Calculated properties

Task: estimate the PET-OMat-S (machine-learned potential) result for Nb₂Ge₃ (C2/m).
Answer: bulk modulus 130 GPa

Task: estimate the DFT-PBEsol result for Ni₅CoSi₆ (Pmm2).
Answer: bulk modulus 191 GPa

Task: estimate the DFT-r2SCAN result for full-Heusler GaMnCo₂.
Answer: bulk modulus 185 GPa

Task: estimate the DFT-r2SCAN result for AlNiTlF₆ (P312).
Answer: bulk modulus 49 GPa

Q: What does DFT-PBEsol give for In₄NP₂As (Pm)?
A: The bulk modulus is 72 GPa.

As measured, AlTi (γ, P4/mmm) has a bulk modulus of 111 GPa.
Q: What does DFT-HSE06 give for L10 AlTi?
A: The bulk modulus is 122 GPa.

Task: estimate the SevenNet-0 (machine-learned potential) result for Pd₂PtSc (P4/mmm).
Answer: bulk modulus 147 GPa

Task: estimate the MACE-MPA-0 (machine-learned potential) result for TaAu₃S₃Te (R3m).
Answer: bulk modulus 20 GPa

Task: estimate the PET-OMAD-S (machine-learned potential) result for YAu4Cu2 (I4/mmm).
Answer: bulk modulus 133 GPa

Q: What does MACE-MPA-0 (machine-learned potential) give for WLaO₄ (Cmmm)?
A: The bulk modulus is 147 GPa.

Task: estimate the SevenNet-0 (machine-learned potential) result for MnCo2Pt5 (Cmmm).
Answer: bulk modulus 212 GPa

Task: estimate the DFT (LDA) result for Cr3Co (Pm-3n) (remark: doubtful).
Answer: bulk modulus 299 GPa

As measured, InAgTe2 (I-42d) has a bulk modulus of 29.6 GPa (chalcopyrite).
Task: estimate the DFT-r2SCAN result for chalcopyrite InAgTe₂.
Answer: bulk modulus 42 GPa

Q: What does MACE-MPA-0 (machine-learned potential) give for NbAlC₂ (P4/mmm)?
A: The bulk modulus is 220 GPa.

Task: estimate the DFT-r2SCAN result for In₂Cu₂Pd (R-3m).
Answer: bulk modulus 112 GPa

Q: What does DFT-PBEsol give for PtCoTi₄ (P4/mmm)?
A: The bulk modulus is 167 GPa.

Task: estimate the EAM (force field) result for Pt₂Co₃Fe₄ (Imm2).
Answer: bulk modulus 174 GPa

Task: estimate the EAM (force field) result for NiCo₃Fe₄ (Pmmm).
Answer: bulk modulus 172 GPa

Q: What does DFT-PBEsol give for ZnNi₂Pd (P4/mmm)?
A: The bulk modulus is 190 GPa.

Q: What does MACE-MPA-0 (machine-learned potential) give for TiZr8 (P6/mmm)?
A: The bulk modulus is 91 GPa.

Task: estimate the PET-MAD-S 1.6+D3(BJ) (machine-learned potential) result for V₂PbSrO₈ (P-3).
Answer: bulk modulus 29 GPa

Task: estimate the DFT-HSE06 result for ZrSiSe₄ (I4₁/amd).
Answer: bulk modulus 72 GPa

Task: estimate the DFT-HSE06 result for IrZrLiSi (F-43m).
Answer: bulk modulus 176 GPa

Q: What does DFT-PBEsol give for MgCa (Pm-3m)?
A: The bulk modulus is 27 GPa.